Computed values

With r²SCAN, we obtain for Ca4Pd2Ag [Cm] a Pd 4d orbital occupancy per atom of 9.7, a normalized first moment of the occupied Pd 4d projected density of states about E_F of -2.89 eV, an Ag 4d orbital occupancy per atom of 9.9 and a normalized first moment of the occupied Ag 4d projected density of states about E_F of -5.20 eV. Calculations on CaGa6 [P4/mmm] with r²SCAN yield a Ga 4s orbital occupancy per atom of 1.0, a normalized first moment of the occupied Ga 4s projected density of states about E_F of -6.83 eV, a Ga 4p orbital occupancy per atom of 2.2 and a normalized first moment of the occupied Ga 4p projected density of states about E_F of -3.67 eV. With r²SCAN, we obtain for Cu(AsF6)F [Imma] a Cu 3d orbital occupancy per atom of 9.1, a centre of gravity of the occupied Cu 3d states with respect to the top of the valence band of -1.70 eV, an As 4s orbital occupancy per atom of 0.6, a centre of gravity of the occupied As 4s states with respect to the top of the valence band of -10.63 eV, an As 4p orbital occupancy per atom of 0.9 and a centre of gravity of the occupied As 4p states with respect to the top of the valence band of -6.86 eV. With r²SCAN, we obtain for FeCr2Te4 [C2/m] a Te 5p orbital occupancy per atom of 4.5 and a normalized first moment of the occupied Te 5p projected density of states about E_F of -3.32 eV. Calculations on yttrium sulfofluoride [C2/m] with r²SCAN yield an Y 4d orbital occupancy per atom of 1.4, a centre of gravity of the occupied Y 4d states with respect to the top of the valence band of -3.49 eV, a S 3p orbital occupancy per atom of 4.8, a centre of gravity of the occupied S 3p states with respect to the top of the valence band of -1.32 eV, a F 2p orbital occupancy per atom of 5.6 and a centre of gravity of the occupied F 2p states with respect to the top of the valence band of -5.27 eV. With r²SCAN, we obtain for AlCCrV [R3m] a C 2p orbital occupancy per atom of 3.2 and a normalized first moment of the occupied C 2p projected density of states about E_F of -4.82 eV. Calculations on Au8In2Zn3 [Cmmm] with r²SCAN yield an Au 5d orbital occupancy per atom of 9.7, a normalized first moment of the occupied Au 5d projected density of states about E_F of -4.85 eV, a Zn 3d orbital occupancy per atom of 10, a normalized first moment of the occupied Zn 3d projected density of states about E_F of -7.86 eV, an In 5s orbital occupancy per atom of 1.4 and a normalized first moment of the occupied In 5s projected density of states about E_F of -5.65 eV. Calculations on rhombohedral elemental antimony with r2SCAN+rVV10 yield a Sb 5s orbital occupancy per atom of 1.8, a normalized first moment of the occupied Sb 5s projected density of states about E_F of -9.54 eV, a Sb 5p orbital occupancy per atom of 3.2 and a normalized first moment of the occupied Sb 5p projected density of states about E_F of -3.52 eV.